Simulation summary

* Ti4VGa3 [I4/mmm]: DFT (PBEsol) formation energy per atom -0.43 eV per atom
* Nb2FeIr2CoAl2 [P-4m2]: hybrid DFT (HSE06) (remark: doubtful) formation energy per atom -0.74 eV per atom
* MgTa2B6 [P6/mmm]: DFT (LDA) formation energy per atom -0.62 eV per atom
* Mn4Fe2PtNi3 [P4mm]: MACE-MPA-0 (machine-learned potential) formation energy per atom 0.01 eV per atom
* ScIr2Ga4 [R-3m]: optB88-vdW (remark: doubtful: it includes the strain energy of another functional's geometry) formation energy per atom -0.57 eV per atom
* Sc3BN4 [P-6m2]: RPA@r2SCAN formation energy per atom -1.00 eV per atom
* ordered LuTe0.5S0.5 [R-3m]: PET-OMat-S (machine-learned potential) formation energy per atom -1.51 eV per atom
* Co3PtCu2 [Amm2]: MACE-MPA-0 (machine-learned potential) formation energy per atom 0.04 eV per atom